First-principles data

Calculations on a Gd-on-Al substitution in monoclinic gallium aluminum nitride (GaAl7N8) (space group Cm) (chemically ordered alloy, 2a site, 4 N neighbors, mean bond length 1.90 Å) with r2SCAN with HSE06 band edges + a polaron self-interaction correction (remark: the host's gap may be too narrow; 4f levels left out) yield an E(0/+1) - E_VBM of 0.49 eV and a donor ionization energy (0/+1) of 4.74 eV.
With G0W0 from r2SCAN + r2SCAN relaxation energies, we obtain for a Ti-on-Zn substitution in zincblende ZnS (space group F-43m) (remark: less sure for a partly filled d or f shell; the host's gap may be too narrow; not converged with the cell's size; not checked against measurements) an E(+1/+2) - E_VBM of 1.22 eV.
Calculations on interstitial As in stibnite Sb2S3 (space group Pnma) with G0W0 from r2SCAN + r2SCAN+rVV10 relaxation energies (remark: a lower state may be missing; not converged with the cell's size; not checked against measurements) yield an E(+1/+3) - E_VBM of 0.87 eV and an E(-1/+1) - E_VBM of 1.14 eV.
Calculations on a Ni-on-Al substitution in tetragonal Al2SbAs (space group P-4m2) (ordered phase of the alloy) with DD-RSH-CAM (remark: spin-orbit coupling matters here, and is left out; may be too deep; less sure for a partly filled d or f shell; this method missed its lab check) yield an acceptor ionization energy (-1/0) of 0.33 eV and an E_CBM - E(-1/0) of 1.09 eV.
Calculations on a native O interstitial in orthorhombic hafnium oxide (HfO2) (space group Pca2_1) (total magnetic moment 0 μB for q = +2 and 1 μB for q = +1, metastable configuration at q = +2) with r2SCAN (remark: one charge is never the lowest (negative U); one charge would lose its carrier to a band; the host itself traps this carrier about as well; this method missed its lab check) yield an E(+1/+2) - E_VBM of -0.56 eV and an E_CBM - E(+1/+2) of 5.50 eV.
With DD-RSH-CAM, we obtain for Au at an interstitial site in c-BAs (remark: a lower state may be missing; spin-orbit coupling matters here, and is left out; less sure for a partly filled d or f shell; a charge may not be stable; this method missed its lab check) an E(0/+1) - E_VBM of 1.35 eV and a donor ionization energy (0/+1) of 0.45 eV.
Calculations on Cu at an interstitial site in triclinic Ge4SeS3 (space group P-1) (ordered phase of the alloy) with DD-RSH-CAM (remark: a lower state may be missing; less sure for a partly filled d or f shell; this method missed its lab check) yield an E(-1/+1) - E_VBM of 1.20 eV and an E_CBM - E(-1/+1) of 0.37 eV.
Calculations on Au at an interstitial site in B3 AlP with HSE06 (remark: a lower state may be missing; spin-orbit coupling matters here, and is left out; less sure for a partly filled d or f shell; a charge may not be stable; this method missed its lab check) yield an E(0/+1) - E_VBM of 2.08 eV, a donor ionization energy (0/+1) of 0.20 eV, an acceptor ionization energy (-1/0) of 2.16 eV and an E_CBM - E(-1/0) of 0.12 eV.
Calculations on tin interstitial in amorphous SiOCN with 11% hydrogen (averaged over cells with only the lowest-energy site of each counted) with r2SCAN+rVV10 on r2SCAN geometries (remark: not checked against measurements; the glass is a bond-switching model) yield an E(+1/+2) - E_VBM of 1.34 eV and an E(0/+1) - E_VBM of 1.35 eV.
With r2SCAN, we obtain for Ti on Si's site next to interstitial H in beta-Si3N4 (space group P63/m) (in its lowest form at each charge) (remark: not checked against measurements) an acceptor ionization energy (-1/0) of 2.09 eV, a d(E_T − E_V)/dp, 0/-1 level of -3 meV/GPa and a pressure coefficient of E_C − ε(0/-1) of 17 meV/GPa.
With HSE06, we obtain for a Si vacancy defect adjacent to a Zr-on-Si substitution in low quartz (SiO2) (most stable geometry for each charge state) (remark: not checked against measurements) an acceptor ionization energy (-1/0) of 2.51 eV.
With r2SCAN+rVV10 with HSE06 band edges, we obtain for P at an interstitial site in α-Bi2Se3 (remark: a lower state may be missing; spin-orbit coupling matters here, and is left out; a charge may not be stable; an unsure finite-size correction; this method missed its lab check) an E(+3/+5) - E_VBM of 0.12 eV and an E_CBM - E(+3/+5) of 0.68 eV.
With HISS, we obtain for a Ba-on-Zr substitution in monoclinic ZrO2 (net spin moment: 0 μB for charge 0, 1 μB for charge -1) (remark: one charge is never the lowest (negative U); this method missed its lab check) an acceptor ionization energy (-1/0) of 2.35 eV and an E_CBM - E(-1/0) of 3.79 eV.
With r2SCAN, we obtain for an extra Pb atom in hydrogenated amorphous silicon nitride (SiN:H) with 20% H (mean over cells' lowest sites) (remark: not checked against measurements; the glass is a bond-switching model; the guest binds to a flaw of the glass in some cells; inside a band) an E(+2/+4) - E_VBM of -0.34 eV.
With r2SCAN, we obtain for a Mo-on-Ti substitution in tetragonal SrTiO3 (net spin moment: 2 μB for charge 0, 3 μB for charge -1) (remark: depends on the cell's size; may include a distortion of the host itself; this method missed its lab check) an acceptor ionization energy (-1/0) of 2.18 eV and an E_CBM - E(-1/0) of 0.13 eV.
With DD-r2SCAN, we obtain for In on Ga's site next to interstitial Ga in β-Ga2O3 (space group C2/m) (in its lowest form at each charge) (remark: not checked against measurements) an E(+1/+3) - E_VBM of 4.41 eV, a d(E_T − E_V)/dp, +3/+1 level of 31 meV/GPa and a pressure coefficient of E_C − ε(+3/+1) of 14 meV/GPa.
Calculations on an interstitial Ru atom in amorphous hydrogenated silicon carbonitride, a-SiCN:H, containing 21 at.% H (averaged over cells with only the lowest-energy site of each counted) with r2SCAN (remark: not checked against measurements; the glass is a bond-switching model; the guest binds to a flaw of the glass in some cells; charge or spin leaves the guest in some cells; an electronic state is unsure) yield an acceptor ionization energy (-1/0) of 1.65 eV.
Calculations on Ag at an interstitial site in tellurobismuthite (Bi2Te3) with HSE06 + a hydrogenic model with r2SCAN's band mass (remark: a lower state may be missing; spin-orbit coupling matters here, and is left out; less sure for a partly filled d or f shell; this method missed its lab check) yield an E(0/+1) - E_VBM of 0.86 eV and a donor ionization energy (0/+1) of 0.00 eV.
With r2SCAN, we obtain for Au on Si's site next to interstitial O in diamond cubic Si (space group Fd-3m) (net spin 1 μB at charge 0 and 0 μB at charge -1) (remark: this method missed its lab check) an acceptor ionization energy (-1/0) of 0.54 eV and an E_CBM - E(-1/0) of 0.24 eV.
Calculations on an As-on-Ga substitution in gallium phosphide (GaP) (most stable geometry for each charge state) with DD-r2SCAN (remark: not checked against measurements) yield an E(0/+1) - E_VBM of 1.18 eV, a d(E_T − E_V)/dp, +1/0 level of 17 meV/GPa and a pressure coefficient of E_C − ε(+1/0) of -35 meV/GPa.
With r2SCAN, we obtain for C on O's site in hexagonal La2O3 (space group P-3m1) (net spin 1 μB at charge +3 and 2 μB at charge +2, in a metastable form at charge +3) (remark: one charge is never the lowest (negative U); this method missed its lab check) an E(+2/+3) - E_VBM of 1.27 eV and an E_CBM - E(+2/+3) of 2.96 eV.
Calculations on F on O's site next to Ta on Hf's site in HfZrO4 (space group Pc) (an ordered alloy, in its lowest form at each charge) with r2SCAN (remark: the pair may not be bound; its two charges lie on unlike sites or axes; not checked against measurements) yield an E(+1/+2) - E_VBM of 3.73 eV, a d(E_T − E_V)/dp, +2/+1 level of 1 meV/GPa and a pressure coefficient of E_C − ε(+2/+1) of 12 meV/GPa.
Calculations on a Ga vacancy defect adjacent to a Si-on-Ga substitution in gallium nitride (GaN) (net spin moment: 1 μB for charge +1, 2 μB for charge 0) with HISS (remark: the spin is unsure; may be a broken-symmetry spin state; this method missed its lab check) yield an E(0/+1) - E_VBM of 1.43 eV and a donor ionization energy (0/+1) of 2.63 eV.
With r2SCAN with HSE06 band edges, we obtain for As on O's site in PbZrO3 (space group Pbam) (on the 4e site with 2 Zr + 2 Pb neighbours at a mean 2.33 Å) (remark: an unsure finite-size correction; the host's gap is unsure; this method missed its lab check) an E(+5/+7) - E_VBM of 1.23 eV and an E_CBM - E(+5/+7) of 2.63 eV.